DFT results

Ag₄CaP₂ in R3̄m, #166 by r²SCAN => volume per atom 18.8 Å^3/atom
I₅In₄Rb in I4/m, #87 by r²SCAN => volume per atom 44.2 Å^3/atom